We ran harmonic transition-state theory on RPBE//rev-vdW-DF2 on the reaction Al(CH3)F* → AlF* + CH3* on Al-terminated Al3Ta(110) (remark: the saddle has no imaginary mode on a rigid slab) and found that its lg(k_fwd/s⁻¹) at 200 °C is 4.7, its lg(k_fwd/s⁻¹) at 300 °C is 6.2, its lg(k_fwd/s⁻¹) at 400 °C is 7.2 and its log10 of the reverse rate constant in s⁻¹ at 300 °C, per site at unit coverages is 10.6.

We ran harmonic transition-state theory on rev-vdW-DF2 on the reaction SiHF* → SiF* + H* on Mo(321) (remark: this method missed its lab check on barriers) and found that its lg(k_fwd/s⁻¹) at 200 °C is 13.0, its lg(k_fwd/s⁻¹) at 300 °C is 13.1, its lg(k_fwd/s⁻¹) at 400 °C is 13.1 and its log10 of the reverse rate constant in s⁻¹ at 300 °C, per site at unit coverages is 8.6.

We ran harmonic transition-state theory on optB88-vdW//rev-vdW-DF2 on the bond scission of adsorbed SiSiSi that gives Si2* and Si* on rhodium (211) (remark: the same calculation in rev-vdW-DF2 missed its lab check on barriers; an adsorbate's atoms are at most weakly bonded to each other; the barrier may be too low, as DFT didn't follow the whole path) and found that its lg(k_fwd/s⁻¹) at 200 °C is 8.3, its lg(k_fwd/s⁻¹) at 300 °C is 9.1, its lg(k_fwd/s⁻¹) at 400 °C is 9.7 and its log10 of the reverse rate constant in s⁻¹ at 300 °C, per site at unit coverages is 6.6.

When the reaction Al(dmap)(CH3)* → Al(CH3)* + dmap* on Cu(111) (dmap: 1-dimethylamino-2-propoxide) is calculated with harmonic transition-state theory on RPBE//rev-vdW-DF2 (remark: the saddle has no imaginary mode on a rigid slab; DFT didn't follow the whole path), the lg(k_fwd/s⁻¹) at 200 °C is -7.9, the lg(k_fwd/s⁻¹) at 300 °C is -4.3, the lg(k_fwd/s⁻¹) at 400 °C is -1.8 and the log10 of the reverse rate constant in s⁻¹ at 300 °C, per site at unit coverages is 6.3.

When the reaction C6H6* → cyclo[CCHCHCHCHCH]* + H* on Ir(111) is calculated with harmonic transition-state theory on optB88-vdW//rev-vdW-DF2 (remark: the same calculation in rev-vdW-DF2 missed its lab check on barriers), the lg(k_fwd/s⁻¹) at 200 °C is 1.2, the lg(k_fwd/s⁻¹) at 300 °C is 3.4, the lg(k_fwd/s⁻¹) at 400 °C is 5.0, the log10 of the reverse rate constant in s⁻¹ at 300 °C, per site at unit coverages is 7.3 and the common logarithm of the reaction probability per molecule striking the surface from the gas at 300 °C is 0.0.

We ran harmonic transition-state theory on r²SCAN+rVV10//rev-vdW-DF2 on the reaction Co(tmeda)Cl2* → Co(CH3N(CH3)CH2CHN(CH3)CH3)Cl2* + H* on Al/Co-terminated CoAl(110) (tmeda: tetramethylethylenediamine) (remark: the same calculation in rev-vdW-DF2 missed its lab check on barriers; the energy of spin polarization is rev-vdW-DF2's; may be off by tenths of an eV, from the treatment of spin; may be too high, as its change with spin is borrowed; the slab's lower magnetic state isn't used) and found that its lg(k_fwd/s⁻¹) at 200 °C is -1.8, its lg(k_fwd/s⁻¹) at 300 °C is 0.5, its lg(k_fwd/s⁻¹) at 400 °C is 2.2 and its log10 of the reverse rate constant in s⁻¹ at 300 °C, per site at unit coverages is -7.1.

We ran harmonic transition-state theory on r²SCAN+rVV10//rev-vdW-DF2 on the reaction CH2C(C)C(C)CH2O* → CH2C(C)C(C)CH2* + O* on Ru(0001) precovered with 11.8 O per nm² (1.02 nm² cell) (remark: the same calculation in rev-vdW-DF2 missed its lab check on clean surfaces' barriers) and found that its lg(k_fwd/s⁻¹) at 200 °C is 4.9, its lg(k_fwd/s⁻¹) at 300 °C is 6.4, its lg(k_fwd/s⁻¹) at 400 °C is 7.4 and its log10 of the reverse rate constant in s⁻¹ at 300 °C, per site at unit coverages is -1.8.

When the reaction Ni(CH3C(O)CC(CH3)O)(acac)* → Ni(acac)* + CH3C(O)CC(CH3)O* on Al/Ni-terminated NiAl(110) (acac: acetylacetonate) is calculated with harmonic transition-state theory on RPBE//rev-vdW-DF2 (remark: no saddle was found on the path), the lg(k_fwd/s⁻¹) at 200 °C is 11.6, the lg(k_fwd/s⁻¹) at 300 °C is 11.9, the lg(k_fwd/s⁻¹) at 400 °C is 12.1 and the log10 of the reverse rate constant in s⁻¹ at 300 °C, per site at unit coverages is 7.6.